DFT results

According to r2SCAN, L12 MgAl3 (fixed MgGa3 cell) has a D(E) averaged from about 0.2 eV below to about 0.2 eV above EF of 0.320 states/eV per atom, an unscreened plasma energy averaged over polarisation directions of 9.597 eV and a directionally averaged resistivity–mean free path product of 7.425 10⁻¹⁶ Ω m².
According to HSE06, Nb3Mo3N4 in P4mm has a D(E) averaged from about 0.2 eV below to about 0.2 eV above EF of 0.243 states/eV per atom.
In experiments on unstrained Pd (Fm-3m), the plasma energy is 6.5 eV (crystalline, Drude fit). According to AM05, cubic Pd in Fm-3m, #225 ((110) plane strained biaxially by +0.8%) has a D(E) averaged from about 0.2 eV below to about 0.2 eV above EF of 2.231 states/eV per atom, an average electron speed at the Fermi level of 2.961 10⁵ m/s, an unscreened plasma energy averaged over polarisation directions of 7.441 eV, a directionally averaged resistivity–mean free path product of 4.068 10⁻¹⁶ Ω m², a ΔE vs. the undeformed cell of 1.530 meV atom⁻¹ and a half-trace of the in-plane stress tensor (compression negative) of 2.185 GPa.
Experimentally, unstrained MnPd (P4/mmm) has an ordered moment of 4.4 μB (for Mn, neutron diffraction). According to r2SCAN, B2 MnPd ((001) plane strained biaxially by -2.4%) (remark: not the ground state) has a D(E) averaged from about 0.2 eV below to about 0.2 eV above EF of 0.367 states/eV per atom, an average electron speed at the Fermi level of 6.388 10⁵ m/s, a spin polarisation of the electronic states near the Fermi level of -25.09 %, a largest local spin magnetic moment μ_spin of 4.258 μB and a half-trace of the in-plane stress tensor (compression negative) of 1.067 GPa.
According to HISS, Ba2IrZnN in P4/mmm (+2% uniaxial strain along [110], other dimensions held) has a D(E) averaged from about 0.2 eV below to about 0.2 eV above EF of 0.429 states/eV per atom, a ΔE vs. the undeformed cell of 1.906 meV atom⁻¹ and a uniaxial stress (+ tensile, − compressive) of 1.232 GPa.
At the HSE06 level, orthorhombic SrCaAg2Ni2Si4 in C222, #21 shows a D(E) averaged from about 0.2 eV below to about 0.2 eV above EF of 0.350 states/eV per atom.
According to rev-vdW-DF2, hexagonal Sc2As in P-62m, #189 (remark: doubtful: the average over energy may be far from the value at the Fermi level itself, and can even change the other way) has a D(E) averaged from about 0.2 eV below to about 0.2 eV above EF of 1.252 states/eV per atom.
At the r2SCAN level, NiSi2 in P4/mmm shows a D(E) averaged from about 0.2 eV below to about 0.2 eV above EF of 0.349 states/eV per atom and an average electron speed at the Fermi level of 6.653 10⁵ m/s.
According to vdW-DF-cx, tetragonal Mn2FeGe in P4/mmm, #123 has a D(E) averaged from about 0.2 eV below to about 0.2 eV above EF of 0.682 states/eV per atom, an average electron speed at the Fermi level of 2.210 10⁵ m/s, a spin polarisation of the electronic states near the Fermi level of 24.53 % and a largest local spin magnetic moment μ_spin of 2.012 μB.
At the PBEsol level, cubic Rh7Ga in Fm-3m, #225 (uniaxially strained by +1.6% along [001]) shows a D(E) averaged from about 0.2 eV below to about 0.2 eV above EF of 1.042 states/eV per atom, a ΔE vs. the undeformed cell of 2.925 meV atom⁻¹ and a uniaxial stress (+ tensile, − compressive) of 4.246 GPa.
At the SOGGA level, orthorhombic ZrPtAg2 in Cmcm, #63 (fixed ZrPtPd2 cell) shows a D(E) averaged from about 0.2 eV below to about 0.2 eV above EF of 0.791 states/eV per atom.
At the HISS+SOC level, Hf3TaO in Pm-3m (+1.5% uniaxial strain along [110]) shows a D(E) averaged from about 0.2 eV below to about 0.2 eV above EF of 0.332 states/eV per atom, a ΔE vs. the undeformed cell of 3.525 meV atom⁻¹ and a uniaxial stress (+ tensile, − compressive) of 4.104 GPa.
According to optB88-vdW, tetragonal MgLa3Y2 in P4/mmm, #123 (uniaxially strained by -0.75% along [110]) has a D(E) averaged from about 0.2 eV below to about 0.2 eV above EF of 1.470 states/eV per atom, a ΔE vs. the undeformed cell of 0.145 meV atom⁻¹ and a uniaxial stress (+ tensile, − compressive) of -0.157 GPa.
At the r2SCAN level, Ba3CaAu in Pm-3m shows a D(E) averaged from about 0.2 eV below to about 0.2 eV above EF of 1.022 states/eV per atom, an unscreened plasma energy averaged over polarisation directions of 2.432 eV and a directionally averaged resistivity–mean free path product of 35.59 10⁻¹⁶ Ω m².
At the HSE06 level, hexagonal ZrPd2In in P6_3/mmc, #194 shows a D(E) averaged from about 0.2 eV below to about 0.2 eV above EF of 0.502 states/eV per atom.
At the PBEsol level, tetragonal Au2In in I4/mmm, #139 shows a D(E) averaged from about 0.2 eV below to about 0.2 eV above EF of 0.326 states/eV per atom, an average electron speed at the Fermi level of 11.24 10⁵ m/s, a GH of 18.56 GPa, a Young's modulus E in the Hill approximation of 52.78 GPa, a C11 of 113.4 GPa and a C12 of 97.52 GPa.
At the PBEsol level, hexagonal BaAgSi in P6_3/mmc, #194 shows a D(E) averaged from about 0.2 eV below to about 0.2 eV above EF of 0.801 states/eV per atom, a GH of 21.14 GPa, a Young's modulus E in the Hill approximation of 55.85 GPa, a C11 of 90.16 GPa, a C12 of 53.38 GPa and a C13 of 30.53 GPa.
According to HSE06, CuRh2Al in Fm-3m has a D(E) averaged from about 0.2 eV below to about 0.2 eV above EF of 0.477 states/eV per atom and an average electron speed at the Fermi level of 7.076 10⁵ m/s.
At the rVV10 level, monoclinic Zr3S3SeTe2 in Cm, #8 ((001) plane strained biaxially by +3%) shows a D(E) averaged from about 0.2 eV below to about 0.2 eV above EF of 0.492 states/eV per atom, a ΔE vs. the undeformed cell of 18.44 meV atom⁻¹ and a half-trace of the in-plane stress tensor (compression negative) of 3.477 GPa.
According to MS2, half-Heusler CoNbSb in F-43m has a D(E) averaged from about 0.2 eV below to about 0.2 eV above EF of 1.208 states/eV per atom and an average electron speed at the Fermi level of 2.592 10⁵ m/s.
According to optB88-vdW, orthorhombic ZrSbSe in Immm, #71 has a D(E) averaged from about 0.2 eV below to about 0.2 eV above EF of 0.202 states/eV per atom.
According to r2SCAN, cubic HfZrMo4 in F-43m, #216 has a D(E) averaged from about 0.2 eV below to about 0.2 eV above EF of 0.503 states/eV per atom, an unscreened plasma energy averaged over polarisation directions of 5.129 eV and a directionally averaged resistivity–mean free path product of 12.02 10⁻¹⁶ Ω m².
At the HSE06 level, Co2CuAl in Fm-3m (on the lattice of Rh2CuAl) shows a D(E) averaged from about 0.2 eV below to about 0.2 eV above EF of 0.301 states/eV per atom, a spin polarisation of the electronic states near the Fermi level of -21.55 % and a largest local spin magnetic moment μ_spin of 1.878 μB.
According to LDA, BaSbAs in Amm2 (remark: doubtful) has a D(E) averaged from about 0.2 eV below to about 0.2 eV above EF of 0.304 states/eV per atom.
According to HSE06, tetragonal MgIrNi2C in P4/mmm, #123 has a D(E) averaged from about 0.2 eV below to about 0.2 eV above EF of 0.316 states/eV per atom.
According to AM05, cubic CaScZn4 in F-43m, #216 has a D(E) averaged from about 0.2 eV below to about 0.2 eV above EF of 0.494 states/eV per atom.
According to r2SCAN+SOC, tetragonal Mo3In in P4/mmm, #123 has a D(E) averaged from about 0.2 eV below to about 0.2 eV above EF of 0.598 states/eV per atom and an average electron speed at the Fermi level of 3.412 10⁵ m/s.
According to MS0, trigonal Sc3As2S in P-3m1, #164 ((0001) plane strained biaxially by +1.2%) has a D(E) averaged from about 0.2 eV below to about 0.2 eV above EF of 0.293 states/eV per atom, a ΔE vs. the undeformed cell of 2.216 meV atom⁻¹ and a half-trace of the in-plane stress tensor (compression negative) of 1.996 GPa.
According to rev-vdW-DF2, hexagonal BaAsSi in P-6m2, #187 has a D(E) averaged from about 0.2 eV below to about 0.2 eV above EF of 0.459 states/eV per atom and an average electron speed at the Fermi level of 6.668 10⁵ m/s.
At the PBEsol level, tetragonal WPd3 in I4/mmm, #139 shows a D(E) averaged from about 0.2 eV below to about 0.2 eV above EF of 0.653 states/eV per atom and an average electron speed at the Fermi level of 3.901 10⁵ m/s.
At the r2SCAN+SOC level, orthorhombic TiTa2W3 in Cmm2, #35 shows a D(E) averaged from about 0.2 eV below to about 0.2 eV above EF of 0.926 states/eV per atom.
At the HSE12s+SOC level, cubic CaLaAu2 in Fm-3m, #225 shows a D(E) averaged from about 0.2 eV below to about 0.2 eV above EF of 0.628 states/eV per atom and an average electron speed at the Fermi level of 5.063 10⁵ m/s.